Calculated properties

A neutral barium-on-bismuth antisite (Ba_Bi) in BaAu3Bi3 (space group P63/m) (28-atom supercell) was studied in HSE06 hybrid DFT, where its electronic DOS in a window of about ±0.4 eV centered on the Fermi energy equals 0.315 states/eV per atom.
Within SOGGA11, a neutral tin-on-tellurium antisite (Sn_Te) (site 2 of 2) in ordered SnS0.75Se0.75Te0.5 (space group Pm) (24-atom supercell) is found to have an electronic DOS in a window of about ±0.4 eV centered on the Fermi energy of 0.229 states/eV per atom.
Within MVS, Nb substituting for Ta in Ba3Ta2O7 (space group I4/mmm) (25% Nb) is found to have an electronic DOS in a window of about ±0.4 eV centered on the Fermi energy of 0.255 states/eV per atom.
Zr2AgIn (space group P4/mmm) was studied in r2SCAN meta-GGA, where its electronic DOS in a window of about ±0.4 eV centered on the Fermi energy equals 0.761 states/eV per atom.
A neutral zirconium-on-aluminum antisite (Zr_Al) in ordered Zr2Ga0.5Al0.5 (space group P4/mcc) (24-atom supercell) was studied in r²SCAN+SOC, where its electronic DOS in a window of about ±0.4 eV centered on the Fermi energy equals 0.906 states/eV per atom.
LaOsGe3 (space group I4mm) was studied in DFT (PBEsol), where its electronic DOS in a window of about ±0.4 eV centered on the Fermi energy equals 0.370 states/eV per atom.
A neutral Cd vacancy (4-fold site) in Cd2OS (space group Cmc21) (32-atom cell) was studied in DFT (PBEsol), where its electronic DOS in a window of about ±0.4 eV centered on the Fermi energy equals 0.443 states/eV per atom.
Within vdW-DF2, a hafnium substitutional on calcium (Hf_Ca) in CaY3 (space group P63/mmc) (sublattice concentration 1/6) is found to have an electronic DOS in a window of about ±0.4 eV centered on the Fermi energy of 1.735 states/eV per atom.